## RuF5 + SiH2I2 → RuF4I + SiH2FI (gas-phase ligand exchange)
CCSD(T)//ωB97X-D3(BJ) results
remark: not checked against measurements
ΔH_rxn at 298 K: -189.9 kJ mol⁻¹

## rhombohedral Bi3SbTe6 (space group #166), oxygen-for-tellurium substitution, an ordered alloy, on the 6c site with 3 Bi neighbours at a mean 3.07 Å
DD-RSH-CAM results
r_min(O–Bi), charge state q = 0: 2.29 Å
off-center displacement of O (charge state 0): 1.27 Å